Simulation summary

optB88-vdW on rev-vdW-DF2 geometries run on clean molybdenum (110) surface, ordered monolayer of the thiol C12H10S (R-SH → RS* + ½ H2, R = biphenyl-4-yl) (remark: not checked against measurements; a small difference, which magnifies errors) finished: ΔE_rxn per additional molecule for a coverage change from 3.58 to 4.09 nm⁻² (exothermic if negative) = -2.5 eV, ΔE_rxn per additional molecule for a coverage change from 4.09 to 4.77 nm⁻² (exothermic if negative) = -4.1 eV